Computed values

When Rb<sub>2</sub>NaAgTiSe<sub>4</sub> (C222) is calculated with optB86b-vdW, the calculated bandgap is 1.39 eV.
We ran HSE06 on InGaZnO4 (R3m) (-4.5% uniaxial strain along [11-20]) and found that its calculated bandgap is 2.94 eV. As measured, unstrained InGaZnO4 (R-3m) has a band gap of 3.5 eV (single crystal).
When ZrPtS<sub>3</sub>Te (P3m1) is calculated with r2SCAN, the calculated bandgap is 0.28 eV.
When MoZn5 (Cmmm) is calculated with HSE06, the calculated bandgap is 0.00 eV.